With PET-OMAD-S (machine-learned potential), we obtain for fcc ScH2 a B0 of 96 GPa. Experiment gives it a bulk modulus of 114 GPa.
Calculations on TiMoN2 (P-6m2, No. 187) with PBE yield an electronic density of states near the Fermi level (within about 0.2 eV) of 0.601 states/eV per atom and an average electron speed at the Fermi level of 2.535 10⁵ m/s.
Calculations on zinc blende InP (uniaxially strained by +1.2% along [111]) with PBEsol yield a CBM effective mass of 0.04 m0. In the lab, unstrained InP (zincblende, F-43m) shows an electron mass of 0.078 m_e.
With LAK, we obtain for wurtzite AlN (P63mc, No. 186) an orientationally averaged effective hole mass (harmonic average) of 0.708 m0.
Calculations on Ta2CSi (Pmm2) with PBEsol yield a Poisson's ratio νH in the Hill approximation of 0.314, an isotropic aggregate VP of 5.282 km/s, a transverse acoustic velocity vT in polycrystalline form of 2.749 km/s and an elastic Debye temperature θD of 378.5 K.
Calculations on TiMoAlC (P63mc, No. 186) with PBE yield an electronic density of states near the Fermi level (within about 0.2 eV) of 0.431 states/eV per atom.
Calculations on AlBAs2 (P-4m2, No. 115) with PBE yield a calculated band gap Eg of 0.63 eV.
Calculations on NaCuSi (P63/mmc) with PET-MAD-S 1.6 (machine-learned potential) (remark: without LO-TO splitting) yield a highest phonon wavenumber at q = 0 (without LO–TO splitting) of 362 1/cm.